Na2CdGeS4 (Pmn21)
functional: PET-MAD-S 1.6 (machine-learned potential)
remark: without LO-TO splitting
top zone-centre optical mode: 395 cm^-1

InSbSe (Cm)
functional: DFT-LDA
remark: doubtful: it includes the strain energy of another functional's geometry
ΔEf: -0.25 eV atom⁻¹

LiLuF4 (lithium lutetium fluoride) (P2/c, No. 13)
functional: DFT (PBEsol)
mass density: 6.310 g/cm^3
mean nearest-neighbor separation: 1.965 Å
lattice constant a: 5.025 Å
unit cell dimension b: 5.197 Å
c lattice constant: 5.198 Å
conventional unit-cell parameter β: 90.25 degrees
lab value: LiLuF4 (scheelite, I41/a): density = 6.19 g/cm³ (single crystal)

cobalt nickel silicide CoNi3Si4 (Pmc2_1, No. 26), (001) plane strained biaxially by -4.5%, remaining dimensions unchanged
functional: DFT-LDA
density of electronic states g(E) within roughly 0.4 eV on either side of the Fermi level: 0.258 states/eV per atom

Hf2GaC (R3m), at 4 GPa
functional: AM05
remark: doubtful: the average over energy may be far from the value at the Fermi level itself, and can even change the other way
density of electronic states g(E) within roughly 0.2 eV on either side of the Fermi level: 0.278 states/eV per atom

Ge3Sn3Si2 (Cm, No. 8)
functional: DFT (PBEsol)
remark: doubtful: the gap is so narrow that the bands may be crossed or inverted
theoretical bandgap energy: 0.05 eV

N (nitrogen) (P6_3/mmc, No. 194), (0001) plane strained biaxially by +1%
functional: GLLB-SC
remark: doubtful: the differences between the cells may be largely numerical noise or rounding
electron effective mass m*: 1.62 m_0

FePbTeO6 (P312, No. 149)
functional: HSE06 hybrid DFT
net magnetization: 0.22 μ_B/atom